DFT results

Formula & Space group & System & Theory & Remark & Result \\
\hline
(101) surface of α-cristobalite SiO$_{2}$ bearing 2.4 trimethylsiloxy and 2.4 OH groups per square nanometer & - & Cl atom (bonded to Al; one of 3 alike) of intact adsorbed AlCl3, adsorbate coverage of 0.61 per nm² & HSE06 ΔSCF on r2SCAN+rVV10 geometries & its lab check passed, but had no case like this; one of several forms of this termination & Cl 2p3/2 XPS peak position on a binding-energy scale zeroed at the adsorbate-free surface's vacuum level and calibrated with one measured line 204.13 eV \\
CH$_{3}$C(CH$_{2}$)NC(CH$_{3}$)NC(CH$_{2}$)CH$_{2}$/δ-Ni$_{2}$Si(100) (Ni-terminated, axes b < a < c) & - & - & rev-vdW-DF2 & - & shortest C-Ni distance (adsorbate C, surface Ni) 2.02 Å; shortest N-Si distance (adsorbate N, surface Si) 1.84 Å; shortest N-Ni distance (adsorbate N, surface Ni) 1.93 Å; longest C-C bond length in the adsorbate 1.51 Å; r$_{max}$(C–N), adsorbate-internal bonds 1.45 Å \\
amorphous ternary oxide containing gallium and zinc in a mole ratio of 1 to 1 & - & Zn atom (with a share of the trapped electrons; neighbours O at 1.94, 2.03 and 2.20 Å; nearest metal Ga at 2.57 Å; 1.75 Å from the defect) at an O vacancy (charge 0; the missing O was bonded to 2 Ga and 2 Zn; nearest metals Zn at 1.7 Å, Ga at 1.8 Å, Ga at 1.8 Å, Zn at 2.6 Å and Zn at 3.1 Å) & HSE06 on r2SCAN geometries & such values missed their lab check; a learned potential made the glass & QCC C_Q for Zn-67 20.9 MHz; asymmetry parameter η of the electric field gradient tensor 0.76 \\
bare (010) surface of NiSi (space group Pnma, b < a and b < c) & - & P atom (in PH2; bonded to 2 H, and to 2 Si of the surface) of reacted PH3 (split into PH2 (on Si) and H (on Si)), adsorbate coverage of 0.89 per nm² & r2SCAN ΔSCF on r2SCAN+rVV10 geometries & its lab check passed, but had no case like this; the thin slab distorts; the surface is metastable, as it has a lower form; other products may be lower & P 2p3/2 core-level binding energy relative to E$_{F}$ (calibrated against one experimental peak) 130.32 eV \\
beta-Si$_{3}$N$_{4}$ & - & Si-on-N antisite defect, at the N site with 3 Si neighbors (average distance 1.73 Å), spin moment 1 μB in the 0 charge state and 0 μB in the -1 charge state, with the -1 charge state in a metastable structure & DD-r2SCAN & one charge is never the lowest (negative U); such values missed their lab check & Franck–Condon shift d$_{FC}$ in charge state 0, from the geometry of charge state -1 0.73 eV; Huang–Rhys factor in charge state 0, starting from the geometry of charge state -1 8.9; effective phonon energy at charge 0, 0/-1 configuration coordinate 72 meV; Franck–Condon shift d$_{FC}$ in charge state -1, from the geometry of charge state 0 0.74 eV; Huang–Rhys factor in charge state -1, starting from the geometry of charge state 0 9.0; effective phonon energy at charge -1, 0/-1 configuration coordinate 73 meV \\
4H-SiC & - & complex formed by a vacant C site and a N-for-C substitution, charge-state-specific ground-state geometry & DD-r2SCAN & not checked against measurements & defect relaxation volume for q = 0 -2.6 Å3; slope of the defect formation energy versus biaxial strain in the (001) plane (tensile positive) for charge state 0 293 meV/%; strain derivative of the defect formation energy for uniaxial stress along [100] (tensile strain positive), charge state 0, minimum over defect orientations -5 meV/%; dE_f/dε for uniaxial stress ∥ [100] (ε > 0 in tension, q = 0, max. over orientations) 178 meV/% \\
Al(C$_{2}$H$_{5}$)(a) → Al(a) + C$_{2}$H$_{5}$(a) on the (110) face of CoAl exposing both Al and Co & - & - & rev-vdW-DF2 & this method puts whole depositions too far uphill & reaction energy with each species adsorbed separately 0.57 eV \\
Rh$_{2}$Si & Pnma, #62 & 0.2 atomic percent excess rhodium & r2SCAN + transition-state theory with r2SCAN vibrations & this method missed its lab check on diffusion in compounds; a lower path may exist & diffusion activation energy Q of Si in the c direction at 300 °C (net atomic transport, not tracer) 3.29 eV; log10 of the mass-transport (non-tracer) diffusion coefficient of Si along the c axis in cm²/s at 100 °C -47.1; log10 of the mass-transport (non-tracer) diffusion coefficient of Si along the c axis in cm²/s at 300 °C -31.7; log10 of the mass-transport (non-tracer) diffusion coefficient of Si along the c axis in cm²/s at 400 °C -27.4; pre-exponential factor of the net-transport (non-tracer) diffusion coefficient of Si along the c axis 0.001 cm²/s; ΔV* for Si diffusion ∥ c (net transport, not tracer) 0.96 atomic volumes \\
trigonal Te & P3$_{1}$21, #152 & substitutional C atom & DD-RSH-CAM & a further charge may be stable; this method missed its lab check & highest stable charge q 0.00 e \\
reaction MoCp(CO)2* → Mo(CO)2* + (Cp)* on Mo(321) & - & - & harmonic transition-state theory on rev-vdW-DF2 & this method missed its lab check on barriers; the saddle has no imaginary mode on a rigid slab; the barrier may be too low, as DFT didn't follow the whole path; the saddle is mainly another motion than the bond's breaking & decadic logarithm of the forward rate coefficient in s⁻¹ at 200 °C 10.5; decadic logarithm of the forward rate coefficient in s⁻¹ at 300 °C 11.0; decadic logarithm of the forward rate coefficient in s⁻¹ at 400 °C 11.3; lg(k$_{rev}$/s⁻¹) at 300 °C, site-normalised, unit coverages 6.0 \\
an O vacancy in amorphous Ga-Zn oxide (Ga:Zn = 2:1) & - & - & HSE06 (relaxed in HSE06) & a learned potential made the glass; not checked against measurements; the RPA puts such levels lower in energy & standard deviation over samples of the +2/0 transition level, between each charge's most stable site 0.22 eV \\
N_O defect in a-In-Ga-O (In/Ga = 3/1) & - & 3-fold O site, pre-defect distances 1.84/1.88 Å to Ga and 2.18 Å to In & r2SCAN & a learned potential made the glass; not checked against measurements, and a related check on crystals missed; one site in one model & O-vacancy filling reaction energy vs. ½N$_{2}$ (q$_{empty}$ = 0, q$_{filled}$ = -1, E$_{F}$ at CBM, favorable below zero) 0.25 eV; O-vacancy filling reaction energy vs. ½N$_{2}$ (q$_{empty}$ = +2, q$_{filled}$ = -1, E$_{F}$ at CBM, favorable below zero) 0.67 eV \\
pristine p(2×2)-reconstructed Si(100) with buckled dimers & - & C atom (bonded to H, 2 C and Mg; one of 4 alike) of intact adsorbed MgCp2, adsorbate coverage of 0.85 per nm² & PBEsol ΔSCF on r2SCAN+rVV10 geometries & not checked against measurements; partly dissociated, with a bond stretched by over 18%; less sure, as electrons probably drifted into a level that the hole pulls down & shift in carbon 1s binding energy from that of carbon bonded to H, 2 C and Mg in gaseous bis(cyclopentadienyl)magnesium -0.30 eV \\
a-InGaZnO$_{4}$ (cooling rate 270 K/ps) & - & O atom (bonded to 1 In, 1 Ga and 1 Zn; 3.57 Å from the defect) at an O vacancy holding one H (charge +1; as H on metal; the missing O was bonded to 2 In and 1 Zn; nearest metals Zn at 1.9 Å, In at 2.1 Å, In at 2.3 Å, Ga at 3.2 Å and Ga at 3.3 Å) & HSE06 on r2SCAN geometries & such values missed their lab check; a learned potential made the glass & C_Q(¹⁷O) 5.36 MHz \\
monoclinic HfO2 & P21/c & W on Hf's site, charge +2, no free-carrier scattering, 1e20 defects/cm³ & r2SCAN + T-matrix and Boltzmann transport & this method missed its lab check on dopants that give free carriers; the change in the bonds probably reaches beyond the atoms calculated; the host's anharmonic force constants fit less well than usual & average mass-only phonon-defect scattering rate at 1.5 THz 0.0012 ns⁻¹; average mass-only phonon-defect scattering rate at 2 THz 0.0048 ns⁻¹; average mass-only phonon-defect scattering rate at 3 THz 0.044 ns⁻¹; average mass-only phonon-defect scattering rate at 4 THz 0.13 ns⁻¹; average mass-only phonon-defect scattering rate at 6 THz 0.16 ns⁻¹; average mass-only phonon-defect scattering rate at 8 THz 0.048 ns⁻¹ \\
aqueous cleavage of the Si-O bond of Si(OH)2-O in the ring Si(OH)2O(Si(OH)2O)2 (a cluster model of strained SiO2) by water (helped by H3PO4) & - & microsolvated by 3 extra waters, 1 mol/L etchant, associative route & B3LYP-D4/C-PCM & this method missed its lab check & G(top) − G(bottom) at 25 °C for the two points that set the ωB97M-V barrier 54.6 kJ/mol \\
C2H2 adsorbed on N/Ti-terminated TiN(100) & - & - & rev-vdW-DF2 & this method missed its lab check & ΔE$_{ads}$ (negative for stable adsorption) -0.70 eV; formation energy relative to CH$_{4}$(g) and H$_{2}$(g) 3.81 eV \\
amorphous ternary oxide containing indium and zinc in a mole ratio of 1 to 1 & - & Zn atom (bonded to 4 O; 3.84 Å from the defect) at an O vacancy holding two H (charge +2; as one H on metal and a hydroxyl; the missing O was bonded to 2 In and 1 Zn; nearest metals Zn at 1.9 Å, In at 2.0 Å, In at 2.3 Å, In at 3.2 Å and In at 3.4 Å) & r2SCAN & such values missed their lab check; a learned potential made the glass & QCC C_Q for Zn-67 24.1 MHz; asymmetry parameter η of the electric field gradient tensor 0.47 \\
gas-phase dissociative ionization e⁻ + SnH3Et → SnH2Et⁺ + H + 2 e⁻ & - & - & PBE0-D3(BJ)//ωB97X-D3(BJ) & not checked against measurements & thermochemical threshold at 0 K 10.09 eV \\
Ta(110) with W in a quarter of its top layer & - & - & RPBE & the added element's arrangement is assumed & work function Φ 4.6 eV \\
aqueous-phase HOCl oxidation of the SiH$_{2}$(SiH$_{3}$)-SiH$_{3}$ cluster model of Si at its Si-Si bond & - & single-step oxidation in 1 M etchant, 3 extra water molecules treated explicitly & LC-ωPBE-D3(BJ)/SMD//B3LYP-D4 & this method missed its lab check & activation free energy at 25 °C (largest rise from the reactants or any earlier minimum) 131.5 kJ/mol; per-bond log10 TST rate (rate in s⁻¹) for 1 M etchant at T = 25 °C -10.2 \\
surface reaction cyclo[CCHCHCHCHCH](ads) → cyclo[CCCHCHCHCH](ads) + H(ads) on Ru(10$\bar{1}$5) & - & - & harmonic transition-state theory on RPBE//rev-vdW-DF2 & - & decadic logarithm of the forward rate coefficient in s⁻¹ at 200 °C 6.1; decadic logarithm of the forward rate coefficient in s⁻¹ at 300 °C 7.4; decadic logarithm of the forward rate coefficient in s⁻¹ at 400 °C 8.3; lg(k$_{rev}$/s⁻¹) at 300 °C, site-normalised, unit coverages 6.8 \\
amorphous ternary oxide containing gallium and zinc in a mole ratio of 1 to 5 & - & Zn atom (bonded to 4 O; 3.60 Å from the defect) at an O vacancy holding one H (charge -1; as H on metal; the missing O was bonded to 2 Ga and 1 Zn; nearest metals Ga at 1.7 Å, Zn at 1.8 Å, Ga at 2.5 Å, Zn at 3.1 Å and Zn at 3.3 Å) & r2SCAN & not checked against measurements; a learned potential made the glass; metals trap two of the electrons, and in HSE06 such forms are almost never as stable as charge +1; without the cell's charged background, about 0.2 eV higher per unit of positive charge; with the core hole its sign may differ & Zn 1s XPS binding energy shift (initial-state approximation) referenced to the mean of all Zn sites in the defect-free film 0.22 eV; ΔE$_{B}$(Zn 1s, initial state) with respect to the same site in the defect-free cell 0.17 eV \\
lone antimony atom on a free-standing one-layer 1H-WS$_{2}$ membrane with one missing S atom in the top face & - & initial adsorption site, atom arriving from below & r2SCAN+rVV10 & this method missed its lab check & out-of-plane position relative to the sheet centre plane -4.72 Å \\